Simulation summary

[PBEsol] Ge5Si (Imm2), neutral Ge antisite on the Si site, under -0.75% of biaxial strain in the (001) plane, 54-atom cell, Ge-rich (remark: doubtful): defect formation enthalpy ΔH_f = 0.04 eV
[vdW-DF-cx] SnGeSi10 (Cm), neutral Si vacancy (site 2 of 10), 36-atom cell, from the pure elements (remark: doubtful: it includes the strain energy of another functional's geometry): defect formation enthalpy ΔH_f = 1.15 eV
[vdW-DF-C09] Fe2O3 (R-3c), (10-11) surface, 5.8 Å film: density of electronic states g(E) within roughly 0.2 eV on either side of the Fermi level = 0.800 states/eV per atom, spin polarization P close to the Fermi level = -47.64 %, largest atomic spin magnetic moment = 2.426 μ_B
[r2SCAN] (100)-oriented ordered Si0.5Ge0.5 surface (Iba2), 10.2 Å film, hydrogen-capped: surface formation energy with respect to the bulk and H2 molecules = 0.134 J/m2